1. Nd3Tb3CrSbTe (P-6, No. 174), (12-30)-oriented surface: GGA-PBEsol surface energy per unit area 0.95 J/m²
2. SrBr2 (Pbca), (111) surface: r2SCAN meta-GGA (remark: perhaps lowered by a distortion) surface energy per unit area 0.26 J/m²
3. K3TiMn2Sb3Te (Cm, No. 8), (110)-oriented surface: r2SCAN+rVV10 (remark: may be polar) surface energy per unit area 0.42 J/m²
4. NbFeBe4 (F-43m, No. 216), (110)-oriented surface: r2SCAN meta-GGA surface energy per unit area 2.59 J/m²
5. TiVZn6 (Fm-3m, No. 225), (110)-oriented surface: r2SCAN meta-GGA surface energy per unit area 1.63 J/m²
6. LiMo4Co5Ge5 (I-4, No. 82), (310)-oriented surface, without spin polarization: r2SCAN+rVV10 surface energy per unit area 2.80 J/m²
7. bismuth antimonide (Pnma, No. 62), (001)-oriented surface: r2SCAN+D4 surface energy per unit area 0.29 J/m²
8. FeNi2Pt2 (P4/m, No. 83), (201)-oriented surface: r2SCAN meta-GGA surface energy per unit area 2.15 J/m²
9. LaMn2SiC (Cmcm, No. 63), (100)-oriented surface: r2SCAN meta-GGA surface energy per unit area 1.68 J/m²
10. orthorhombic nickel germanide, (111)-oriented surface, without spin polarization: r2SCAN meta-GGA surface energy per unit area 1.43 J/m²
11. CsZr3F13 (R-3m, No. 166), (01-12)-oriented surface: r2SCAN+rVV10 surface energy per unit area 0.34 J/m²
12. CrMnAlC (Pmma, No. 51), (101)-oriented surface: r2SCAN meta-GGA surface energy per unit area 1.98 J/m²
13. Co2Rh (Pnma), (013) surface: r2SCAN meta-GGA surface energy per unit area 2.42 J/m²
14. SrCeBiAuO6 (Pm, No. 6), (010)-oriented surface: GGA-PBEsol surface energy per unit area 0.97 J/m²
15. NiSi2 (Fm-3m), (110) surface, no spin: r2SCAN meta-GGA surface energy per unit area 1.22 J/m²
16. LiLa3HfTiO9 (P1, No. 1), (001)-oriented surface: r2SCAN meta-GGA surface energy per unit area 1.29 J/m²